1. FeSb3O7 (P21), (100) surface: HSE06, as a correction to r²SCAN+rVV10 ionisation energy by HSE06 6.02 eV, electron affinity by HSE06 3.47 eV
2. post-perovskite CaPtO3(130) slab: HSE06, as a correction to r²SCAN+rVV10 ionisation energy by HSE06 5.19 eV, electron affinity by HSE06 2.08 eV
3. NaGaTe2(110) slab (I4/mcm): HSE06, as a correction to r²SCAN+rVV10 (remark: about 1.6 eV more on a face of like energy) ionisation energy by HSE06 4.16 eV, electron affinity by HSE06 at the most stable face 3.29 eV
4. Pb4(CO3)I6·H2O(001) slab (P21/m): HSE06, with the vacuum from r²SCAN+rVV10 ionisation energy by HSE06 5.87 eV, electron affinity by HSE06 3.01 eV